DFT results

Calculations on substitutional In on the Zn site in nickel zinc arsenide (NiZnAs) (F4̄3m, cubic) (1 of 8 replaced) with DFT (LDA) (remark: doubtful: it includes the strain energy of another functional's geometry) yield a substitution energy of 0.4 eV.
With BEEF-vdW, we obtain for Sc₂Co₃CuAu₃ intermetallic (Cm, monoclinic) a magnetic moment of 0.4 μB/atom.
With DFT (r2SCAN), we obtain for a neutral vacancy on the vanadium sublattice (next to 6 S) in W₂V₂S₇Se (P3m1, trigonal) (36-atom supercell) (remark: doubtful) a spin polarisation near the Fermi level of -5.35 % and a net spin moment of the cell of 3.556 μB.
With DFT (LDA), we obtain for the (112̄0) facet of lead cadmium tin selenide (Pb₂CdSnSe₄) (R3m, rhombohedral) (8.4 Å thick) (remark: doubtful: it includes the strain energy of another functional's geometry) a surface energy of 0.4 J/m2.
With vdW-DF-cx, we obtain for a Bi₃SbTe₂(010) slab (C2/c, monoclinic) (13.9 Å thick) a density of states within about 0.2 eV of the Fermi level of 0.491 states/eV per atom.
With BLYP, we obtain for a neutral vacancy on the Sb sublattice in lanthanum iridium antimonide (LaIrSb) (P31m, trigonal) (27-atom supercell) a density of states within about 0.4 eV of the Fermi level of 0.434 states/eV per atom.
With BEEF-vdW, we obtain for substitutional Se on the As site (site 2 of 2) in Ba₂GeAs₂ (P2₁/c, monoclinic) (1 of 16 replaced) a calculated widest gap near the Fermi level of 0.427 eV and a calculated gap between filled and empty levels of 0.048 eV.
Calculations on YNi₂In intermetallic (P6₃/mmc, hexagonal) with DFT (PBEsol) yield a density of states within about 0.2 eV of the Fermi level of 0.700 states/eV per atom, a shear modulus (Hill average) of 39.80 GPa, a Young's modulus (Hill average) of 106.3 GPa, an elastic constant C11 of 173.7 GPa, an elastic constant C12 of 102.3 GPa and an elastic constant C13 of 75.69 GPa.
With DFT (PBEsol), we obtain for Ti3Mn3Cr2 (R-3m) a formation energy of -0.2 eV/atom.
Calculations on Y2Ni2Se (R-3m) with DFT (PBEsol) (remark: without LO-TO splitting) yield a highest zone-center phonon of 290 cm-1.
With DFT (LDA), we obtain for a neutral Te vacancy in ScAgTe2 (P-421m) (32-atom cell) a calculated widest gap near the Fermi level of 0.371 eV and a calculated gap between filled and empty levels of 0.371 eV.
With hybrid DFT (HSE06), we obtain for substitutional Sc on the Sb site (site 1 of 2) in hexagonal GST-147 (P3̄m1, trigonal) (1 of 12 replaced) (remark: doubtful: it includes the strain energy of another functional's geometry) a substitution energy of -3.3 eV.
Calculations on TaNbWMo intermetallic (P4mm, tetragonal) with MACE-MPA-0 (machine-learned potential) yield a shear modulus (Hill average) of 82.94 GPa, a Young's modulus (Hill average) of 226.2 GPa, an elastic constant C11 of 469.5 GPa, an elastic constant C12 of 175.9 GPa, an elastic constant C13 of 179.4 GPa and an elastic constant C33 of 475.3 GPa. As measured, TaNbWMo (Im-3m) has a Young's modulus of 220 GPa (296 K, from compression stress-strain curve, compression test).
With SCAN+rVV10, we obtain for a neutral Zr vacancy in HfZr3N (Pm-3m) (40-atom cell) a density of states within about 0.4 eV of the Fermi level of 0.866 states/eV per atom.
With DFT (r2SCAN), we obtain for the (101̄1) facet of copper nickel germanide (Cu₂Ni₃Ge₂) (R3̄m, rhombohedral) (10.1 Å thick) a mean distance to the nearest neighbour of 2.365 Å, a distance between the film's outermost nuclei of 9.463 Å and a shortest distance between two atoms of 2.231 Å.
Calculations on the (110) facet of Ca₂AuGa intermetallic (P4/mmm, tetragonal) (5.0 Å thick) with HISS+SOC yield a calculated band gap of 0.0 eV.
With DFT (PBEsol), we obtain for strontium silver chromium telluride (SrAgCrTe₃) (P2₁/m, monoclinic) a shear modulus (Hill average) of 19.55 GPa, a Young's modulus (Hill average) of 50.84 GPa, a largest spin moment on one atom of 3.099 μB, a Poisson's ratio (Hill average) of 0.300, a longitudinal speed of sound in a polycrystal of 3.195 km/s and a transverse speed of sound in a polycrystal of 1.706 km/s.
Calculations on substitutional Sb on the Se site (site 3 of 3) in Pb₈S₅Se₃ (Cm, monoclinic) (16.7% Sb doping) with PBE0 yield a calculated gap between filled and empty levels of 0.000 eV.
With DFT (LDA), we obtain for titanium vanadium nitride (Ti₃VN₄) (Pm3̄m, cubic) (remark: doubtful) an energy of mixing from TiN and VN in the Fm-3m structure of 12.78 meV/atom.
With DFT (r2SCAN), we obtain for zirconium titanium nitride (Zr₃TiN) (C2/m, monoclinic) a mean distance from Ti to its 2 nearest neighbours of 2.064 Å.
With BEEF-vdW, we obtain for the (010) facet of CaMg₅Ga₂ intermetallic (Immm, orthorhombic) (12.6 Å thick) (remark: doubtful: it includes the strain energy of another functional's geometry) a surface energy of 0.7 J/m2.
Calculations on a NiAs-type IrSn(110) slab (10.4 Å thick) with hybrid DFT (HSE06) yield a work function of 4.4 eV.
Calculations on N substituting for O (3-fold site) in Na2CoSnO4 (P2/m) (1 in 16) with r2SCAN+rVV10 (remark: doubtful: it includes the strain energy of another functional's geometry) yield a substitution energy of 4.2 eV.
With DFT (LDA), we obtain for platinum diselenide (C2/m, monoclinic) a density of states within about 0.4 eV of the Fermi level of 0.195 states/eV per atom.